zinc-blende Si0.5Ge0.5, +3.6% (110) biaxial strain, out-of-plane dimension fixed by Tersoff (force field) -> energy difference ΔE with respect to the unstrained lattice 33.84 meV/atom, average in-plane stress (σxx + σyy)/2 (tensile > 0) 6.535 GPa
ordered SrHf0.5Zr0.5N2 (space group C2/m), +4.5% [100] uniaxial strain by PBEsol -> energy difference ΔE with respect to the unstrained lattice 27.12 meV/atom, uniaxial tensile stress (negative in compression) 13.63 GPa
Ni4TiAs2 (space group P42/mnm), +1.5% [110] uniaxial strain by MACE-MPA-0 (machine-learned potential) -> energy difference ΔE with respect to the unstrained lattice 1.299 meV/atom, uniaxial tensile stress (negative in compression) 2.079 GPa
ordered LiTa0.5Nb0.5O3 (space group C2), uniaxial ε_[010] = +2%, ε⊥ = 0 by MACE-MPA-0+D3(BJ) (machine-learned potential) -> energy difference ΔE with respect to the unstrained lattice 3.004 meV/atom, uniaxial tensile stress (negative in compression) 3.974 GPa
Zn5MgO6 (space group Cm), +3.6% [001] uniaxial strain by rigid-ion Morse (force field) -> energy difference ΔE with respect to the unstrained lattice 5.205 meV/atom, uniaxial tensile stress (negative in compression) 4.065 GPa
zinc-blende InSb (space group F-43m), -1.6% [111] uniaxial strain by CHGNet 0.3.0+D3(BJ) (machine-learned potential) -> energy difference ΔE with respect to the unstrained lattice -0.090 meV/atom, uniaxial tensile stress (negative in compression) 0.054 GPa
1T-SnS2, (0001) in-plane biaxial strain of +1.2% by SevenNet-0+D3(BJ) (machine-learned potential) -> energy difference ΔE with respect to the unstrained lattice 2.597 meV/atom, average in-plane stress (σxx + σyy)/2 (tensile > 0) 1.509 GPa
HgCuSBr (space group Pmma), (100) in-plane biaxial strain of +1% by PBE -> energy difference ΔE with respect to the unstrained lattice 0.566 meV/atom, average in-plane stress (σxx + σyy)/2 (tensile > 0) 0.397 GPa
B2NP (space group Cm), -1.2% [001] uniaxial strain by PBE+D3 -> energy difference ΔE with respect to the unstrained lattice 1.719 meV/atom, uniaxial tensile stress (negative in compression) -4.692 GPa
CrCoCl6, 2D slab, εxx = +4%, other strain components zero, x ∥ shortest lattice vector by MACE-MPA-0 (machine-learned potential) -> energy difference ΔE with respect to the unstrained lattice 3.305 meV/atom, uniaxial membrane stress (negative in compression) 0.724 N/m
Sn3SeTe2 (space group P-3m1), -2.25% (0001) biaxial strain, out-of-plane dimension fixed by PET-OMAD-S (machine-learned potential) -> energy difference ΔE with respect to the unstrained lattice 9.619 meV/atom, average in-plane stress (σxx + σyy)/2 (tensile > 0) -2.436 GPa
Cd3SeTe2 (space group Imm2), +3.6% shear deformation between [010] and [100] by PET-MAD-S 1.6+D3(BJ) (machine-learned potential) -> energy difference ΔE with respect to the unstrained lattice 0.913 meV/atom, shearing stress (τ) 0.260 GPa
rock-salt BaTe, +2.4% [001] uniaxial strain by PBEsol -> energy difference ΔE with respect to the unstrained lattice 5.010 meV/atom, uniaxial tensile stress (negative in compression) 1.571 GPa
ordered In0.5Ga0.5AlSe3 (space group Cm), +2.4% (001) biaxial strain, out-of-plane dimension fixed by r2SCAN -> energy difference ΔE with respect to the unstrained lattice 8.768 meV/atom, average in-plane stress (σxx + σyy)/2 (tensile > 0) 2.047 GPa
B2 AlNi, (001) in-plane biaxial strain of +1.5% by EAM (force field) -> energy difference ΔE with respect to the unstrained lattice 2.021 meV/atom, average in-plane stress (σxx + σyy)/2 (tensile > 0) 1.980 GPa
W6Ta (space group I4/mmm), (001) in-plane biaxial strain of -1.5% by GFN1-xTB (tight binding) -> energy difference ΔE with respect to the unstrained lattice 11.24 meV/atom, average in-plane stress (σxx + σyy)/2 (tensile > 0) -7.043 GPa
SnZrS2Se2 (space group P2/m), (100) in-plane biaxial strain of +1.5% by PBE+D3(BJ) -> energy difference ΔE with respect to the unstrained lattice 3.236 meV/atom, average in-plane stress (σxx + σyy)/2 (tensile > 0) 1.627 GPa
NiPtFe3 (space group P4mm), +1.6% [001] uniaxial strain by PET-OMat-S (machine-learned potential) -> energy difference ΔE with respect to the unstrained lattice 0.843 meV/atom, uniaxial tensile stress (negative in compression) 1.357 GPa
α-FeBiO3, uniaxial ε_[0001] = +3%, ε⊥ = 0 by MACE-MPA-0 (machine-learned potential) (remark: not the ground state) -> energy difference ΔE with respect to the unstrained lattice 4.850 meV/atom, uniaxial tensile stress (negative in compression) 3.914 GPa
B20 NiSi (space group P213), (001) in-plane biaxial strain of +2.4% by CHGNet 0.3.0 (machine-learned potential) -> energy difference ΔE with respect to the unstrained lattice 3.805 meV/atom, average in-plane stress (σxx + σyy)/2 (tensile > 0) 2.032 GPa
Mo4W3 (space group Fmmm), (001) in-plane biaxial strain of +1.6% by CHGNet 0.3.0 (machine-learned potential) -> energy difference ΔE with respect to the unstrained lattice 6.310 meV/atom, average in-plane stress (σxx + σyy)/2 (tensile > 0) 3.889 GPa
ordered Mg0.4Zn0.6O (space group Cm), (001) in-plane biaxial strain of -1% by PBE -> energy difference ΔE with respect to the unstrained lattice 1.195 meV/atom, average in-plane stress (σxx + σyy)/2 (tensile > 0) -1.454 GPa
β-AlAgO2, (010) in-plane biaxial strain of -1.2% by MACE-MPA-0 (machine-learned potential) -> energy difference ΔE with respect to the unstrained lattice 1.404 meV/atom, average in-plane stress (σxx + σyy)/2 (tensile > 0) -1.416 GPa
InAl3O6 (space group Cm), +1% biaxial strain in the (001) plane by PBE -> energy difference ΔE with respect to the unstrained lattice 2.167 meV/atom, average in-plane stress (σxx + σyy)/2 (tensile > 0) 3.178 GPa